First-principles data

* monoclinic BaVAs2O8 (C2/m): CHGNet 0.3.0 (machine-learned potential) (remark: without LO-TO splitting) highest Γ-point phonon frequency 831 1/cm
* orthorhombic Al5PAsSb3 (010) surface (Imm2), film thickness 8.4 Å: SOGGA electron affinity 4.2 eV
* trigonal intermetallic LaNiIn (P31m), Zn_In, on 1 of 9 sublattice sites: HSE substitution energy 0.5 eV
* orthorhombic Al4P3As (Amm2), V_P[0] (site 3 of 4), pure-element reservoirs, 32-atom supercell: HSE (remark: doubtful: it includes the strain energy of another functional's geometry) formation energy 4.7 eV
* CuRh2O4 (I41/amd), Se substituting for O, 1 in 16: LDA density of states within about 0.4 eV of the Fermi energy 0.872 states/eV per atom, total spin magnetic moment of the cell 0.002 μ_B, maximum local spin moment 0.001 μ_B
* monoclinic Cu2Ge3O8 (110) surface (C2/m), film thickness 9.7 Å: HSE (remark: not the ground state) electron affinity 4.8 eV
* Ba2P (Cmce), Sr substituting for Ba, 1 in 16: HSE12 (remark: doubtful: the cells may differ in a second way, such as a distortion that only some of them made, so their differences needn't come from the stated change) density of states within about 0.4 eV of the Fermi energy 0.377 states/eV per atom
* rhombohedral AlSiTe (R-3m): HSE CBM effective mass 1.04 m0